First-principles data

[r2SCAN, with independent particles] LaPtAg (Cmcm): imaginary refractive index k of the film at 248 nm = 2.15, Re(ñ) of the film at 248 nm = 1.77